Simulation summary

tetragonal ZrNi4P2(001) slab (space group P42/mnm, no. 136), t_film = 5.3 Å by r2SCAN meta-GGA -> surface energy 2.14 J m⁻²